Computed values

Formula; Space group; Method; Splitting of the top two valence bands [eV]
NaMgCuH4; P21/m; DFT (r2SCAN); 0.08
CaCuScTe3; P21/m, no. 11; r²SCAN+rVV10; 0.14
Cd6NiO8; Fm-3m, no. 225; r²SCAN+U; 0.00
Rb2PtH6; Fm-3m, no. 225; DFT (r2SCAN); 0.00
BaTiGeO5; C2/c, no. 15; DFT (r2SCAN); 0.01
BaRh4Se8; C2/m, no. 12; DFT (r2SCAN); 0.03
Pb3WO6; P21/c, no. 14; r²SCAN+rVV10; 0.21
Y2GeAt2; R-3m, no. 166; r²SCAN+rVV10; 0.00
CsV2SbO8; P-3, no. 147; DFT (r2SCAN); 0.00
Hf2Pt2InSb; I-42d, no. 122; DFT (r2SCAN); 0.00
Li2InGaSe4; I-4, no. 82; r²SCAN+rVV10; 0.05
α-indium(III) iodate; -; DFT (r2SCAN); 0.00
cinnabar-type HgSe; P3221; r²SCAN+rVV10; 0.00
strontium hexafluoroaurate(V); P-4m2, no. 115; r²SCAN+rVV10; 0.00
Nd3O3(PO4); C2/m, no. 12; DFT (r2SCAN); 0.00
NaSnP; P3m1, no. 156; r²SCAN+rVV10; 0.44
hexagonal Rb3Sb; P63/mmc; r²SCAN+rVV10; 0.00
Li3TeS3Br; R3m, no. 160; DFT (r2SCAN); 0.35
TaIrSn; F-43m; DFT (r2SCAN); 0.00
K2Lu(CO3)(PO4); P21/m, no. 11; DFT (r2SCAN); 0.00
LiBiMgO4; Imma; DFT (r2SCAN); 0.00
sulvanite-type Cu3TaSe4; P-43m; DFT (r2SCAN); 0.00
TiO2; C2/m; DFT (r2SCAN); 0.21
Na6PdP2; R-3m, no. 166; DFT (r2SCAN); 0.00
Cs2TiBr2F4; I4/mmm, no. 139; r²SCAN+rVV10; 0.00
TlVO2(TeO3); Pna21; DFT (r2SCAN); 0.00
C18H14ClNO2; P21, no. 4; r²SCAN+rVV10; 0.00
La2MoN4; P21/c; DFT (r2SCAN); 0.13
In2H2Te2SO11; C2/c, no. 15; r²SCAN+rVV10; 0.00
Ca4NdO(BO3)3; Cm, no. 8; DFT (r2SCAN); 0.17
Mg5TeSe4; P3m1, no. 156; r²SCAN+rVV10; 0.00
CaTmAgTe3; P21/m, no. 11; r²SCAN+rVV10; 0.11